Calculated properties

compound & space group & system & functional & cell volume per atom [Å³/atom] \\
\hline
Mn3Ge & Pm-3m & +1.5% uniaxial strain along [001] & PET-OMat-S (machine-learned potential) & 12.3 \\
V$_5$CrRu$_4$ & P4/mmm & - & HSE06 & 12.9 \\